Calculated properties

## monoclinic ReMo3WS10 in Cm, free-standing 2D crystal, layer count 1
rev-vdW-DF2 results
E_vac − EF: 4.12 eV